Computed values

At the DFT (LDA) level, polar o-Hf0.25Zr0.75O2 with 6.25% of the cations replaced by Y and 1.56% of the O sites left vacant as compensation (unstressed, one Zr23Hf7Y2O63 SQS, +P to −P along the lowest unconstrained path located, 32 f.u. switched) (remark: not checked against measurements) shows a switching barrier of 26.4 meV per formula unit.

According to r2SCAN+rVV10, tetragonal (P42/nmc) HfO2 with Se on 3.12% of the anion sites (fully relaxed Hf32O62Se2 supercell) (remark: this method missed its lab check; the tetragonal cell is distorted, and is tetragonal only on average) has an energy relative to the polar Pca21 phase of 45.3 meV per formula unit.

At the optB86b-vdW on r2SCAN geometries level, Cd incorporated on the Si sublattice in Pd2Si (P-62m, hexagonal) (lowest-energy inequivalent site, rich limits bounded by the elemental phases or spontaneous vacancy formation, competing compounds not considered) (remark: not checked against measurements) shows a solution energy (Pd-rich, Cd from bulk Cd) of -0.90 eV and a solution energy (Si-rich, Cd from bulk Cd) of 1.12 eV.

At the r2SCAN + transition-state theory level, interstitial H in amorphous In-Ga-Zn oxide (In:Ga:Zn = 2:1:2) (mean over sites) (remark: a learned potential made the glass; not checked against measurements; in r2SCAN it would probably ionise first at some sites) shows a log10 of the lowest-barrier hop's rate per second (charge -1, H moves among the metals, at 100 °C) of 2.6 and a log10 of the lowest-barrier hop's rate per second (charge -1, H moves among the metals, at 250 °C) of 5.6.

According to harmonic transition-state theory on rev-vdW-DF2, the reaction ZrCp2Cl2* + Al(CH3)3* → ZrCp2Cl* + Al(CH3)3Cl* on Al-terminated D023-ZrAl3(110) (remark: this method missed its lab check on barriers; the path may rise further; only an estimate, as no saddle converged) has a log10 of the forward rate constant in s⁻¹ (200 °C, per site at unit coverages) of 7.2, a log10 of the forward rate constant in s⁻¹ (300 °C, per site at unit coverages) of 8.3, a log10 of the forward rate constant in s⁻¹ (400 °C, per site at unit coverages) of 9.1 and a log10 of the backward rate constant in s⁻¹ (300 °C, per site at unit coverages) of 8.6.

At the DD-PBE0 on HSE06 geometries level, a H interstitial defect next to Ta incorporated on the Zr sublattice in baddeleyite (ZrO2) (charge +1, spin 1/2, about C1 symmetry, nucleus: Zr with 7 O at 2.05 to 2.26 Å, 3.54 Å from the atom with the most spin) (remark: hardly checked against measurements for such a metal; this charge is never the stable one; the isotropic part lacks core polarization) shows an axial ⁹¹Zr hyperfine coupling b (A∥ = a + 2b) of 0.52 MHz.

According to r2SCAN+rVV10, the band of the rock of CH3 bonded to N (mixed with the Hf-N stretch of N bonded to two C and Hf; skeletal bend at N bonded to two C and two Ru; the 4th highest in wavenumber of 4 such; 2 modes per cell) at the reacting site after the step Hf(NMe2)4 → Hf(NMe2)3* + NMe2* on clean Ru(0001) (1.0 nm² supercell) (remark: such values missed their lab check in r2SCAN+rVV10; the product may have lower forms) has a harmonic wavenumber (intensity-weighted mean) of 520 cm-1 and a harmonic wavenumber with D in place of H of 450 cm-1.

According to ωB97M-V with measured sublimation enthalpies and rev-vdW-DF2's formation energy of the solid, the reaction Ni(tmeda)Cl2(g) + 8/3 SiH3CH3(g) → NiSi2(s) + tmeda(g) + 2/3 SiHCl3(g) + 4/3 C2H4(g) + 5 H2(g) (tmeda: tetramethylethylenediamine) (remark: this method missed its lab check) has a reaction enthalpy at 298 K of 0.60 eV.

According to DFT-PBEsol, randomly distributed substitutional Ge on Rh sites in Rh (Fm-3m, cubic) (12.0 defects per 100 lattice sites) has a density of states at the Fermi level of 1.2 states/(eV atom).

At the DD-PBE0 on HSE06 geometries level, Sc incorporated on the Si sublattice next to Mg incorporated on the Si sublattice in 4H-SiC (4H polytype, charge 0, spin 3/2, on the hexagonal site of Si and the quasi-cubic site of Si, about Cs symmetry, nucleus: C with 3 Si at 1.85 to 1.86 Å and 1 Mg at 2.11 Å, 3.29 Å from the atom with the most spin, mean of 2 alike) (remark: the ground state is unsure) shows an isotropic ¹³C hyperfine coupling a of 10.0 MHz, an axial ¹³C hyperfine coupling b (A∥ = a + 2b) of 12.3 MHz and a net spin on the atom (in its Voronoi cell) of 0.393 electrons.

According to r2SCAN ΔSCF, an O atom (of a hydroxyl; neighbours Zn at 1.96 Å (which has 4 O), Zn at 2.18 Å (5 O), In at 2.28 Å (6 O); H at 1.000 Å; 1.0 Å from the defect) at interstitial H (charge -1; as a hydroxyl; nearest metals Zn at 2.5 Å, Zn at 2.7 Å, In at 2.8 Å, Zn at 2.8 Å and In at 3.1 Å) in amorphous In-Zn-O with In:Zn = 1:2 (remark: a learned potential made the glass; it may ionize in a larger cell; metals trap two of the electrons, and in HSE06 such forms are almost never as stable as charge +1; includes a lasting rearrangement of the glass; without the cell's charged background, about 0.2 eV higher per unit of positive charge) has a core-level O 1s binding-energy shift (relative to its element's mean in the defect-free film) of 1.23 eV.

According to PBEsol ΔSCF on HSE06 geometries, an O atom (bonded to 1 Si at 1.65 Å and 2 In at 2.15 to 2.18 Å; 3.9 Å from the defect's centre; 1.5 Å into the amorphous SiO2 from the interface) at an O vacancy with added H (charge +3; 1.8 Å into the amorphous InGaZnO4 from the interface) in a stack of non-crystalline SiO2 layer over a non-crystalline InGaZnO4 underlayer (remark: atoms' shifts narrowly missed their lab check; one small model of the interface; includes a wider rearrangement of the stack; atoms move off their sites; the passivant doesn't stay bonded at the defect; a lower structure may be missing; a final state kept from drawing electrons into an empty level; includes this model's interface dipole) has a core-level O 1s binding-energy shift (relative to the mean line inside the amorphous InGaZnO4 without the defect) of 2.02 eV, an initial-state part of the O 1s shift (relative to the mean line inside the amorphous InGaZnO4 without the defect) of 1.18 eV and a final-state (screening) part of the O 1s shift (relative to the mean line inside the amorphous InGaZnO4 without the defect) of 0.84 eV.

At the r2SCAN on r2SCAN+rVV10 geometries level, a C atom (in C2H5; bonded to 3 H and C) of reacted AlEt3 (split into C4H10AlF (with F from the slab, on F) and C2H5 (on Si)) on F/Si(100)-(2×1) (1 ML, one F per dimer atom) (0.85 nm⁻² coverage) (remark: other products may be lower) shows a Bader charge of C (ground state) of 0.07 e, a Bader charge of C (with the core hole, counting its charge) of -1.10 e and an adsorbate's gain of Bader electrons with the core hole (which overstates the charge transfer) of 0.20.

At the rev-vdW-DF2 with HSE06 band edges level, Se on O's site in HfZrO4 (Cmmm) (on the 4j site with 2 Hf + 1 Zr neighbours at a mean 2.10 Å, with the pure elements as reservoirs) (remark: not checked against measurements) shows a formation energy with Fermi level in mid gap of 5.98 eV and a most stable charge with Fermi level in mid gap of 0.00 e.

At the ωB97M-V//ωB97X-D3(BJ) level, the gas-phase dissociation Cu(nacnac)(CNMe) → Cu(nacnac) + CNMe (CNMe: methyl isocyanide, nacnac: N,N'-dimethyl-2,4-pentanediiminato) (remark: not checked against measurements) shows a bond dissociation energy at 0 K of 1.36 eV.

According to HISS, copper on the indium site with added hydrogen near the interface of a-HfO2 on a-In2O3 (3.2 Å into the a-In2O3 from interface 1) (remark: one site in one model; shallow levels aren't counted; includes a wider rearrangement of the stack; a more oxidized form may be more stable; its depth differs with its charge) has a stable charge with the Fermi level at the VBM of amorphous In2O3 of 4 e and a stable charge with the Fermi level at the CBM of amorphous In2O3 of 0.00 e.